PBEsol gives W₄Ir₄PO₁₉ (Cm) a density of states within about 0.4 eV of the Fermi level of 0.293 states/eV per atom.
r2SCAN gives the (100) facet of Mo₆Ta (I4/mmm) (film thickness 4.7 Å) a density of states within about 0.2 eV of the Fermi level of 0.964 states/eV per atom.